[r²SCAN+rVV10] MnGeSe3 [R-3]: energy of exfoliation = 20.9 meV/Å^2, exfoliation energy per atom = 74 meV atom⁻¹, monolayer DOS at E_F = 0.48 per eV per atom, monolayer WF = 5.48 eV
[r²SCAN+rVV10] Fe2TiTe3 [P21/m]: energy of exfoliation = 20.3 meV/Å^2, exfoliation energy per atom = 71 meV atom⁻¹, monolayer DOS at E_F = 0.20 per eV per atom, monolayer WF = 4.63 eV, monolayer thickness between outermost atomic centers = 3.79 Å
[r²SCAN+rVV10] monoclinic NbRbOBr4 [C2]: energy of exfoliation = 13.8 meV/Å^2, exfoliation energy per atom = 62 meV atom⁻¹, depth of the monolayer valence band maximum below the vacuum level = 7.43 eV, monolayer EA = 5.29 eV
[r²SCAN+rVV10] monoclinic FeMnTe4 [P2/m]: energy of exfoliation = 25.6 meV/Å^2, exfoliation energy per atom = 112 meV atom⁻¹, monolayer DOS at E_F = 0.53 per eV per atom, monolayer WF = 4.80 eV, M_tot (monolayer) = 5.07 μB per formula unit
[r²SCAN+rVV10] trigonal Ga2Mg2Se3S2 [P-3m1]: energy of exfoliation = 15.8 meV/Å^2, exfoliation energy per atom = 22 meV atom⁻¹, depth of the monolayer valence band maximum below the vacuum level = 5.14 eV, monolayer EA = 3.77 eV, monolayer thickness between outermost atomic centers = 12.37 Å
[r²SCAN+rVV10] rhombohedral MgPTe3 [R-3]: energy of exfoliation = 16.4 meV/Å^2, exfoliation energy per atom = 69 meV atom⁻¹, depth of the monolayer valence band maximum below the vacuum level = 5.54 eV, monolayer EA = 4.28 eV
[r²SCAN+rVV10] hexagonal Fe3GeTe2 [P63/mmc]: energy of exfoliation = 27.0 meV/Å^2, exfoliation energy per atom = 63 meV atom⁻¹, monolayer DOS at E_F = 0.46 per eV per atom, monolayer WF = 4.63 eV, M_tot (monolayer) = 6.97 μB per formula unit
[r²SCAN+rVV10] monoclinic PtPdTe4 [P2/m]: energy of exfoliation = 33.0 meV/Å^2, exfoliation energy per atom = 156 meV atom⁻¹, depth of the monolayer valence band maximum below the vacuum level = 4.81 eV
[r²SCAN+rVV10] monoclinic Pd2NiSe6 [C2/m]: energy of exfoliation = 22.2 meV/Å^2, exfoliation energy per atom = 84 meV atom⁻¹, exfoliation energy from a more stable stacking = 29.3 meV/Å^2, depth of the monolayer valence band maximum below the vacuum level = 5.50 eV
[r²SCAN+rVV10] PdTiSe2 [C2/m]: energy of exfoliation = 21.3 meV/Å^2, exfoliation energy per atom = 61 meV atom⁻¹, exfoliation energy from a more stable stacking = 31.5 meV/Å^2, depth of the monolayer valence band maximum below the vacuum level = 5.55 eV, monolayer EA = 4.78 eV
[r²SCAN+rVV10] orthorhombic InAsSe3 [Cmc21]: energy of exfoliation = 17.5 meV/Å^2, exfoliation energy per atom = 44 meV atom⁻¹, exfoliation energy from a more stable stacking = 18.5 meV/Å^2, depth of the monolayer valence band maximum below the vacuum level = 5.71 eV
[r²SCAN+rVV10] rhombohedral Ti5P2Te4 [R-3m]: energy of exfoliation = 23.4 meV/Å^2, exfoliation energy per atom = 25 meV atom⁻¹, exfoliation energy from a more stable stacking = 24.1 meV/Å^2, monolayer DOS at E_F = 0.30 per eV per atom, monolayer WF = 5.20 eV
[r²SCAN+rVV10] monoclinic WNbTe4 [Cm]: energy of exfoliation = 23.9 meV/Å^2, exfoliation energy per atom = 92 meV atom⁻¹, E_exf (unrelaxed layer) = 29.3 meV/Å^2, monolayer DOS at E_F = 0.26 per eV per atom, monolayer WF = 4.99 eV
[r²SCAN+U+rVV10] Ca3VCl8 [R-3m]: energy of exfoliation = 10.6 meV/Å^2, exfoliation energy per atom = 48 meV atom⁻¹, depth of the monolayer valence band maximum below the vacuum level = 6.19 eV, monolayer EA = 2.77 eV, monolayer thickness between outermost atomic centers = 2.91 Å
[r²SCAN+rVV10] monoclinic CdPb2O2Cl2 [C2/m]: energy of exfoliation = 22.7 meV/Å^2, exfoliation energy per atom = 76 meV atom⁻¹, depth of the monolayer valence band maximum below the vacuum level = 6.24 eV, monolayer EA = 2.59 eV
[r²SCAN+rVV10] trigonal SnCa2Br6 [P-31m]: energy of exfoliation = 10.2 meV/Å^2, exfoliation energy per atom = 54 meV atom⁻¹, exfoliation energy from a more stable stacking = 10.4 meV/Å^2
[r²SCAN+rVV10] hexagonal KPb2C2O6F [P63/mmc]: energy of exfoliation = 40.4 meV/Å^2, exfoliation energy per atom = 81 meV atom⁻¹, depth of the monolayer valence band maximum below the vacuum level = 5.47 eV, monolayer EA = 1.76 eV
[r²SCAN+rVV10] monoclinic WO2Br2 [Cc]: energy of exfoliation = 14.1 meV/Å^2, exfoliation energy per atom = 41 meV atom⁻¹, depth of the monolayer valence band maximum below the vacuum level = 7.16 eV
[r²SCAN+rVV10] monoclinic Ta2Se3 [C2/m]: energy of exfoliation = 21.5 meV/Å^2, exfoliation energy per atom = 71 meV atom⁻¹, monolayer WF = 4.97 eV, monolayer thickness between outermost atomic centers = 4.67 Å, lattice strain on going from bulk to free-standing monolayer = 0.0 %
[r²SCAN+rVV10] trigonal BiPoCl [P3m1]: energy of exfoliation = 20.8 meV/Å^2, exfoliation energy per atom = 112 meV atom⁻¹, ΔV_vac across the monolayer = 1.42 eV, monolayer thickness between outermost atomic centers = 3.42 Å, lattice strain on going from bulk to free-standing monolayer = 0.0 %
[r²SCAN+U+rVV10] monoclinic MoO9HS2 [P21/c]: energy of exfoliation = 19.4 meV/Å^2, exfoliation energy per atom = 28 meV atom⁻¹, depth of the monolayer valence band maximum below the vacuum level = 8.70 eV, monolayer EA = 5.43 eV
[r²SCAN+U+rVV10] monoclinic Mn3F8 [Cc]: energy of exfoliation = 13.9 meV/Å^2, exfoliation energy per atom = 45 meV atom⁻¹, depth of the monolayer valence band maximum below the vacuum level = 7.53 eV, monolayer EA = 6.22 eV
[r²SCAN+rVV10] orthorhombic NbCoSe4 [Pmn21]: energy of exfoliation = 22.6 meV/Å^2, exfoliation energy per atom = 76 meV atom⁻¹, monolayer DOS at E_F = 0.16 per eV per atom, single-layer band overlap = 0.14 eV, monolayer WF = 5.34 eV
[r²SCAN+rVV10] InS [R3m]: energy of exfoliation = 15.5 meV/Å^2, exfoliation energy per atom = 50 meV atom⁻¹, depth of the monolayer valence band maximum below the vacuum level = 6.67 eV, monolayer EA = 4.36 eV
[r²SCAN+rVV10] monoclinic Ni2CuTe3 [P21/m]: energy of exfoliation = 24.7 meV/Å^2, exfoliation energy per atom = 78 meV atom⁻¹, monolayer DOS at E_F = 0.24 per eV per atom, monolayer WF = 4.68 eV, monolayer thickness between outermost atomic centers = 3.89 Å
[r²SCAN+rVV10] monoclinic TiMnS4 [P2/m]: energy of exfoliation = 20.6 meV/Å^2, exfoliation energy per atom = 67 meV atom⁻¹, depth of the monolayer valence band maximum below the vacuum level = 5.94 eV, monolayer EA = 5.66 eV
[r²SCAN+rVV10] CaHf8S16 [P-3m1]: energy of exfoliation = 20.1 meV/Å^2, exfoliation energy per atom = 36 meV atom⁻¹, monolayer DOS at E_F = 0.35 per eV per atom, monolayer WF = 5.01 eV, monolayer thickness between outermost atomic centers = 9.73 Å
[r²SCAN+rVV10] monoclinic AuBa6N2 [C2/m]: energy of exfoliation = 41.6 meV/Å^2, exfoliation energy per atom = 216 meV atom⁻¹, monolayer DOS at E_F = 0.68 per eV per atom, monolayer WF = 2.91 eV, monolayer thickness between outermost atomic centers = 3.21 Å
[r²SCAN+rVV10] monoclinic MoNbTe4 [Pm]: energy of exfoliation = 25.3 meV/Å^2, exfoliation energy per atom = 97 meV atom⁻¹, depth of the monolayer valence band maximum below the vacuum level = 5.32 eV
[r²SCAN+rVV10] monoclinic Ti2PoSe6 [C2/m]: energy of exfoliation = 17.4 meV/Å^2, exfoliation energy per atom = 70 meV atom⁻¹, exfoliation energy from a more stable stacking = 19.3 meV/Å^2
[r²SCAN+rVV10] monoclinic Mo6ZnTe6 [C2]: energy of exfoliation = 20.0 meV/Å^2, exfoliation energy per atom = 62 meV atom⁻¹, monolayer WF = 4.36 eV, monolayer thickness between outermost atomic centers = 6.44 Å, lattice strain on going from bulk to free-standing monolayer = 0.0 %
[r²SCAN+rVV10] tetragonal InPd5Se2 [I4/mmm]: energy of exfoliation = 31.1 meV/Å^2, exfoliation energy per atom = 62 meV atom⁻¹, monolayer DOS at E_F = 0.39 per eV per atom, monolayer WF = 5.13 eV, monolayer thickness between outermost atomic centers = 7.01 Å